Computed values

triclinic HfZrSe4I4 (space group #1); HSE06+D3; volume 33 Å³/atom
tetragonal Ti4Mo2CoNi (space group #139); SevenNet-l3i5 (machine-learned potential); volume 15 Å³/atom